{"formula": "MoOCl3", "sg": "C2", "case": "P substituting for O, 1 in 6", "xc": "MS-PBEl", "total magnetization of the cell [μB]": 5, "largest atomic spin magnetic moment [μB]": 0.820}
{"formula": "Gd7RuI12", "sg": "R-3, rhombohedral", "case": "hafnium at the gadolinium position (Hf_{Gd}) (6-fold site), 1 out of 14", "xc": "PBEsol", "remark": "doubtful", "total magnetization of the cell [μB]": 92.75, "largest atomic spin magnetic moment [μB]": 7.006}
{"formula": "PoSbBr", "sg": "P3m1, trigonal", "case": "scandium at the polonium position (Sc_{Po}), 1 out of 9", "xc": "rVV10", "total magnetization of the cell [μB]": 1, "largest atomic spin magnetic moment [μB]": 0.132}
{"formula": "ZnHfN2", "sg": "I-42d, tetragonal", "case": "neutral antisite hafnium on the zinc sublattice (Hf_{Zn}), 32-site supercell", "xc": "PBEsol", "remark": "doubtful: the moment doesn't fit the electron count, so bands are partly filled on this k-mesh", "total magnetization of the cell [μB]": 1.053, "largest atomic spin magnetic moment [μB]": 0.069}
{"formula": "K2Ca2PAs", "sg": "P4mm, tetragonal", "case": "silicon at the arsenic position (Si_{As}), 1 out of 4", "xc": "WC", "total magnetization of the cell [μB]": 1, "largest atomic spin magnetic moment [μB]": 0.596}
{"formula": "beta-lead dioxide", "sg": "P42/mnm, tetragonal", "case": "rhodium at the lead position (Rh_{Pb}), 1 out of 8", "xc": "HISS", "remark": "doubtful", "total magnetization of the cell [μB]": 1}
{"formula": "cesium cadmium bromide (CsCdBr3)", "sg": "P63/mmc, hexagonal", "case": "neutral cadmium-site vacancy (V_{Cd}), 30-site supercell", "xc": "AM05", "remark": "doubtful: the moment doesn't fit the electron count, so bands are partly filled on this k-mesh", "total magnetization of the cell [μB]": 0.921, "largest atomic spin magnetic moment [μB]": 0.070}
{"formula": "CsNaTiO3", "sg": "Cmcm, orthorhombic", "case": "hydrogen at the oxygen position (H_{O}) (6-fold site), 1 out of 18", "xc": "r2SCAN+D3(BJ)-ATM", "total magnetization of the cell [μB]": 1, "largest atomic spin magnetic moment [μB]": 0.637}
{"formula": "Ti2Pd2InSb", "sg": "Fdd2", "case": "Cd substituting for In, 1 in 4", "xc": "HLE16", "remark": "doubtful", "total magnetization of the cell [μB]": 0.373, "largest atomic spin magnetic moment [μB]": 0.088}
{"formula": "FeIr3", "sg": "P4/mmm", "case": "Bi substituting for Ir (site 2 of 2), 1 in 24", "xc": "r2SCAN", "remark": "doubtful", "total magnetization of the cell [μB]": 0.755}
{"formula": "NaAgF4", "sg": "Fmmm", "case": "Ca substituting for Na, 1 in 4", "xc": "PBEsol", "remark": "doubtful: it relaxed to a cell whose proportions differ from the given one's by over 8%", "total magnetization of the cell [μB]": 1, "largest atomic spin magnetic moment [μB]": 0.127}
{"formula": "Ge7Si", "sg": "P1, triclinic", "case": "manganese at the silicon position (Mn_{Si}), 1 out of 4", "xc": "PBEsol", "total magnetization of the cell [μB]": 3, "largest atomic spin magnetic moment [μB]": 3.060}
{"formula": "MgCN2", "sg": "R-3m", "case": "Se substituting for N, 1 in 32", "xc": "vdW-DF2", "total magnetization of the cell [μB]": 1, "largest atomic spin magnetic moment [μB]": 0.261}
{"formula": "orthorhombic zinc silicon nitride", "case": "vanadium at the silicon position, 1 out of 8", "xc": "BEEF-vdW", "total magnetization of the cell [μB]": 0.999, "largest atomic spin magnetic moment [μB]": 0.928}
{"formula": "magnesium telluride (MgTe)", "sg": "R-3m, rhombohedral", "case": "bismuth at the tellurium position (Bi_{Te}), 1 out of 14", "xc": "vdW-DF", "total magnetization of the cell [μB]": 1, "largest atomic spin magnetic moment [μB]": 0.498}
{"formula": "CaCr2Se4", "sg": "P2/m", "case": "Br substituting for Se (4-fold site), 1 in 16", "xc": "TASK", "total magnetization of the cell [μB]": 25, "largest atomic spin magnetic moment [μB]": 3.436}
{"formula": "wurtz-stannite MgCu2SiS4", "case": "iron at the magnesium position (Fe_{Mg}), 1 out of 4", "xc": "PBEsol", "total magnetization of the cell [μB]": 4, "largest atomic spin magnetic moment [μB]": 3.020}
{"formula": "thortveitite (scandium disilicate)", "sg": "C2/m, monoclinic", "case": "erbium at the scandium position (Er_{Sc}), 1 out of 8", "xc": "r2SCAN", "total magnetization of the cell [μB]": 3, "largest atomic spin magnetic moment [μB]": 2.926}
{"formula": "scheelite-type yttrium orthovanadate", "sg": "I41/a, tetragonal", "case": "hafnium at the vanadium position (Hf_{V}), 1 out of 4", "xc": "r2SCAN+rVV10", "total magnetization of the cell [μB]": 1, "largest atomic spin magnetic moment [μB]": 0.204}
{"formula": "Li3ScB2O6", "sg": "P21/c", "case": "Zn substituting for B, 1 in 8", "xc": "GAM", "total magnetization of the cell [μB]": 1, "largest atomic spin magnetic moment [μB]": 0.374}
{"formula": "Mg3ZnGe2O8", "sg": "R-3m", "case": "In substituting for Ge, 1 in 4", "xc": "PBEsol", "total magnetization of the cell [μB]": 0.998, "largest atomic spin magnetic moment [μB]": 0.166}
{"formula": "ZnMnSiO5", "sg": "P-1, triclinic", "case": "rhenium at the manganese position (Re_{Mn}) (site 1 of 2), 1 out of 4", "xc": "PBEsol", "remark": "not the ground state", "total magnetization of the cell [μB]": 12, "largest atomic spin magnetic moment [μB]": 3.102}
{"formula": "Mo3S5Se", "sg": "P3m1", "case": "Bi substituting for Mo (site 2 of 3), 1 in 12", "xc": "LDA", "remark": "doubtful", "total magnetization of the cell [μB]": 0.000, "largest atomic spin magnetic moment [μB]": 0.000}
{"formula": "potassium uranate (K2UO4)", "sg": "I4/mmm, tetragonal", "case": "plutonium at the uranium position (Pu_{U}), 1 out of 5", "xc": "PBEsol+U", "total magnetization of the cell [μB]": 2, "largest atomic spin magnetic moment [μB]": 1.937}
{"formula": "In4Se3S", "sg": "R3m, rhombohedral", "case": "neutral indium-site vacancy (V_{In}) (site 4 of 4), 32-site supercell", "xc": "r2SCAN+D3(BJ)", "remark": "doubtful: the moment doesn't fit the electron count, so bands are partly filled on this k-mesh", "total magnetization of the cell [μB]": 0.668, "largest atomic spin magnetic moment [μB]": 0.184}
{"formula": "MnTeMoO6", "case": "neutral molybdenum-site vacancy (V_{Mo}) in a sheet, 36-site supercell", "xc": "r2SCAN", "total magnetization of the cell [μB]": 20, "largest atomic spin magnetic moment [μB]": 4.259}
{"formula": "Zn3V2O8", "sg": "Cmce", "case": "P substituting for Zn (site 1 of 2), 1 in 6", "xc": "r2SCAN", "total magnetization of the cell [μB]": 3}
{"formula": "MgLa3AlS7", "sg": "P63, hexagonal", "case": "phosphorus at the sulfur position (P_{S}) (site 3 of 3), 1 out of 14", "xc": "optB88-vdW", "total magnetization of the cell [μB]": 1, "largest atomic spin magnetic moment [μB]": 0.550}
{"formula": "K2HTiF7", "sg": "P21/m, monoclinic", "case": "sulfur at the fluorine position (S_{F}) (site 2 of 5), 1 out of 28", "xc": "r2SCAN", "total magnetization of the cell [μB]": 1}
{"formula": "RbGeFBr2", "sg": "P21/m, monoclinic", "case": "gallium at the germanium position (Ga_{Ge}), 1 out of 6", "xc": "r2SCAN+D3(BJ)-ATM", "total magnetization of the cell [μB]": 1, "largest atomic spin magnetic moment [μB]": 0.142}
{"formula": "Ca2RuH6", "sg": "Fm-3m", "case": "Li substituting for Ca, 1 in 8", "xc": "PBEsol", "total magnetization of the cell [μB]": 1, "largest atomic spin magnetic moment [μB]": 0.142}
{"formula": "Sb3Te2S", "sg": "P-3m1, trigonal", "case": "neutral boron at an interstitial site (B_{i}), 48-site supercell", "xc": "r2SCAN+D4", "remark": "doubtful: the moment doesn't fit the electron count, so bands are partly filled on this k-mesh", "total magnetization of the cell [μB]": 0.590, "largest atomic spin magnetic moment [μB]": 0.054}